DFT results

Crystal & Space group & expt. & Theory & Remark & Result \\
\hline
InGaN2(110) [wurtzite (10-10)] on Cu2CdSiSe4(110) & - & - & r²SCAN+rVV10 with HSE06 band edges & - & valence-band offset (film minus the substrate) -0.361 eV; conduction-band offset (film minus the substrate) -0.340 eV \\
In(101)/Co2FeSi(100) & - & - & r²SCAN+rVV10 & - & work of separation 3.05 J m-2; minimum interfacial distance 2.58 Å; contact potential -0.307 eV \\
Ba/InAs(100) interface & - & - & r²SCAN & - & areal energy density of the interface -3.28 J m-2 \\
Zr3N & R-3c & - & r²SCAN & - & total magnetic moment per atom 0.00 Bohr magnetons per atom \\
Pt(100)/TiPtGe(100) & - & - & r²SCAN+rVV10 & - & minimum interfacial distance 2.44 Å; interface dipole Δ 1.46 eV \\
t-aluminium trifluoride & - & AlF3 (R-3c): formation enthalpy -1510.4 kJ/mol (single crystal, 298.15 K, fluorine combustion calorimetry) & r²SCAN & - & formation energy per atom -3.85 eV atom⁻¹ \\
AlTi4N3(0001)/InAs(110), lattice match 3 & - & - & r²SCAN+rVV10 & - & minimum interfacial distance 2.45 Å; interface dipole Δ 0.649 eV \\
MoSi & P213 & - & r²SCAN & - & formation energy per atom -0.32 eV atom⁻¹ \\
BaMg2Bi2(0001)/CsO(011) & - & - & r²SCAN+rVV10 & - & work of separation 0.203 J m-2; minimum interfacial distance 3.62 Å; interface dipole Δ 1.33 eV \\
ZrSiO4(110) on SnO2(101) & - & - & r²SCAN+rVV10 with HSE06 band edges & - & valence-band offset (film minus the substrate) -0.172 eV; conduction-band offset (film minus the substrate) 3.46 eV \\
amorphous Ta0.9La0.1O2.4/4H-SiC & - & - & r²SCAN with hybrid band edges & a learned potential made the glass; this method failed a lab check: barrier for electrons & conduction-band offset ΔEc (barrier for electrons) 0.404 eV \\
K2PtCl4(100) on CuInSe2(101) & - & - & r²SCAN+rVV10 with HSE06 band edges & - & valence-band offset (film minus the substrate) 0.163 eV; conduction-band offset (film minus the substrate) 2.49 eV \\
P21/m HfSe3(001) on Fm-3m CaF2(110) & - & - & r²SCAN+rVV10 & - & work of separation 0.324 J m-2; minimum interfacial distance 3.15 Å; interface dipole Δ -0.0299 eV \\
Fm-3m LaSe(100) on R3m BaTiO3(11-20) & - & - & r²SCAN+rVV10 & this method failed a lab check: work of separation & work of separation 1.36 J m-2 \\
Rb2PtS2(001)/KF(100) & - & - & r²SCAN+rVV10 & - & work of separation 0.421 J m-2; minimum interfacial distance 2.85 Å; interface dipole Δ -1.16 eV \\
Zr2Se(100)/Cu(110), lattice match 2 & - & - & r²SCAN+rVV10 & - & work of separation 2.05 J m-2; minimum interfacial distance 2.27 Å; contact potential -0.573 eV \\